We ran r2SCAN+D4 on In6P4SbAs in Pm (remark: doubtful: it includes the strain energy of another functional's geometry) and found that its mixing energy relative to In3P2As and In3P2Sb in the Pmm2 structure is 1.061 meV atom⁻¹.